First-principles data

## ordered Cs0.5Rb0.5MnBr3 (No. 187)
SOGGA results
remark: not the ground state
G_VRH: 4.94 GPa
Hill-averaged Young's modulus: 13.35 GPa
frequency of the highest optical mode at Γ in the computed cell: 226.8 cm^-1
maximum local spin moment: 4.364 μ_B
excess enthalpy over a mechanical mixture of P63/mmc CsMnBr3 and P63/mmc RbMnBr3: 0.605 meV per atom
Hill-averaged Poisson ratio: 0.353

## NiUBa2O6 (No. 225), neutral U vacancy defect, 40-atom cell
DFT (r2SCAN) results
total magnetic moment per cell: 7.997 μ_B
maximum local spin moment: 1.645 μ_B

## Ag4Sr4Te3SBr4 (No. 107)
BEEF-vdW results
remark: doubtful: it includes the strain energy of another functional's geometry
excess enthalpy over a mechanical mixture of P4/nmm SrAgTeBr and P4/nmm SrAgSBr: 7.114 meV per atom

## Bi3Y4PS4 (No. 121)
DFT (PBEsol) results
mean atomic volume: 23.1 Å³/atom

## Os2W5CrS8 (No. 1)
r2SCAN+rVV10 results
remark: doubtful: it includes the strain energy of another functional's geometry
excess enthalpy over a mechanical mixture of P-1 W3OsS4 and P-1 Cr3OsS4: 3.711 meV per atom

## CrPt5 (Cm)
DFT (PBEsol) results
mean bond length at the Pt site for 12-fold coordination: 2.757 Å

## Cu3MnTe4 (No. 215)
WC results
mean atomic volume: 23.4 Å³/atom

## SrMgGe (Pnma), (100) surface, 15.5 Å film
DFT (PBEsol) results
specific surface energy: 1.13 J m⁻²